According to MACE-MPA-0 (machine-learned potential), monoclinic Fe₄RuCo₄Ni (Pm) (remark: doubtful: the cell and its end members may not have kept one structure) has a mixing energy relative to Fe₅Co₄Ni and Ru₅Co₄Ni in the P4/m structure of 40.55 meV/atom.